formula & space group & system & method & remark & result \\
\hline
hafnon (hafnium(IV) silicate) & - & defect pair of an Al dopant on a Si site and an Al dopant on a Si site (Al$_{Si}$–Al$_{Si}$) & HSE06 & shallow levels aren't counted & lowest stable net charge -2 e \\
Ti1.5Ta1.5AlC2 & P63/mmc & random alloy & r2SCAN & - & mean separation between nearest-neighbor titanium and carbon atoms 2.15 Å; mean separation between nearest-neighbor tantalum and carbon atoms 2.18 Å \\
wurtzite CdS & P63mc & (10-10) surface, ending in CdS over CdS & r2SCAN+rVV10 & - & E$_{surf}$ 0.54 J/m^2 \\
SnGe7Te8 & R3m & In on Sn's site & r2SCAN+rVV10 with HSE06 band edges & - & unpaired electron count at charge 0 1; unpaired electron count at charge -1 0.00 \\
orthorhombic InAsS$_{3}$ & Pnma & missing As atom (v$_{As}$), at the chemical potential limit most favorable to the defect & r2SCAN+rVV10 with HSE06 band edges & further charges may be stable & E$_{form}$ at the VBM (q = +1) -0.07 eV; E$_{form}$ at the VBM (q = -1) 2.36 eV; E$_{form}$ at the VBM (q = -3) 4.85 eV \\
rock-salt thulium monoarsenide & - & neutral missing Tm atom (v$_{Tm}$), Tm-rich chemical potentials & r2SCAN & - & unrelaxed defect formation energy 6.75 eV \\
HfZrO4 & Pc & F on O's site next to Y on Zr's site, an ordered alloy & HSE06 & - & net magnetic moment of the defect with charge +1 1 μB; net magnetic moment of the defect with charge 0 0 μB; net magnetic moment of the defect with charge -2 0 μB \\
hexagonal BaPdSb(10$\bar{1}$0) slab & P$\bar{6}$m2 & terminated by Pd over Sb & r2SCAN+rVV10 & - & workfunction 4.63 eV \\
hexagonal Ti$_{5}$Ga$_{3}$(0001) slab & P6$_{3}$/mcm & terminated by half a layer of Ti over Ti$_{3}$Ga$_{3}$ & r2SCAN & - & local moment on the titanium atoms nearest the surface 1.10 μB \\
Dy2CoGe2 & C2/m & (001) surface, ending in Dy over Ge & r2SCAN & - & direction-averaged surface stress (tensile positive) 2.1 N/m \\
diamond-cubic Ge & Fd-3m & Sn on Ge's site next to interstitial F & HSE06 & - & (+1/−1) transition level above the valence band 0.06 eV; (+1/−1) transition level below the conduction band 0.68 eV \\
monoclinic C$_{7}$H$_{6}$Cl$_{2}$N$_{4}$ & P2$_{1}$/c & missing Cl atom (v$_{Cl}$), Wyckoff position 4e at (0.21, 0.54, 0.84), chemical potentials fixed by the host's decomposition products & r2SCAN+rVV10 with HSE06 band edges & - & defect formation energy at mid-gap 1.55 eV \\
zinc monoxide & - & defect pair of a Na dopant on a Zn site and a Na dopant on a Zn site (Na$_{Zn}$–Na$_{Zn}$) & r2SCAN & - & E$_{rel}$ (lowest found at r = 4.56 Å, q = -2, zero at the nearest pair) -0.26 eV \\
orthorhombic CrRu$_{6}$Al$_{5}$(010) slab & Cmmm & terminated by Ru$_{2}$Al$_{2}$ over CrRu$_{2}$Al & r2SCAN & - & E$_{surf}$ 2.42 J/m^2 \\
cubic HfFeRhGa(111) slab & F$\bar{4}$3m & terminated by half a layer of Fe over Hf and, on the other side, terminated by half a layer of Fe over Ga & r2SCAN & - & average surface energy of the two slab faces 2.13 J/m^2; directionally averaged mean tensile surface stress f 0.7 N/m \\
Ca2SiO3(OH)2 & Pbca & (100) surface, ending in H over O, O (out of SiO), Si (out of SiO), Ca, O, OH and O & r2SCAN & - & calculated surface gap 4.45 eV \\
sapphire (aluminium oxide) & - & defect pair of a F dopant on an O site and a Mg dopant on an Al site (F$_{O}$–Mg$_{Al}$) & PBE0 & - & pair binding energy for (F$_{O}$–Mg$_{Al}$) (q = +1) from F$_{O}$ (q = +1) + Mg$_{Al}$ (q = 0) (energy released on pairing) 0.38 eV; pair binding energy for (F$_{O}$–Mg$_{Al}$) (q = 0) from F$_{O}$ (q = +1) + Mg$_{Al}$ (q = -1) (energy released on pairing) 0.78 eV; pair binding energy for (F$_{O}$–Mg$_{Al}$) (q = -2) from F$_{O}$ (q = -1) + Mg$_{Al}$ (q = -1) (energy released on pairing) -0.12 eV \\
zinc monoselenide & - & neutral missing Se atom (v$_{Se}$), Se-rich chemical potentials & r2SCAN & - & formation enthalpy 3.99 eV \\
In7GaP8 & F-43m & In on Ga's site, in the growth that favours it most & r2SCAN+rVV10 with HSE06 band edges & Its formation energy is below zero at every Fermi level, so either the crystal takes up this defect in bulk, or a competing phase that would limit it isn't listed & defect formation energy at mid-gap -0.28 eV \\
theophrastite (nickel dihydroxide) & - & (01$\bar{1}$3) surface plane, terminated by H (out of NiH$_{2}$) over O, NiH (out of NiH$_{2}$) and O, from the bulk band edges & HSE06 & - & ionization energy 5.07 eV \\
cubic AgCr$_{2}$S$_{4}$ & Fd$\bar{3}$m & Ag–Cr antisite pair, charge: 0 & r2SCAN & - & E$_{f}$ (close antisite pair) 1.44 eV \\
Y8SiAs4S3 & R-3m & (10-11) surface, ending in half a plane of Y over SiAs2S & r2SCAN & - & workfunction 2.21 eV \\
orthorhombic lithium orthothioborate & Pnma & Be dopant on a B site (Be$_{B}$) & r2SCAN with HSE06 band edges & - & unpaired electron count at charge +1 0.00; unpaired electron count at charge 0 1; unpaired electron count at charge -1 0.00 \\
Fe1.5Rh0.5O3 & R-3c & random alloy & r2SCAN+U & - & average volume per atom 10.3 Å3/atom \\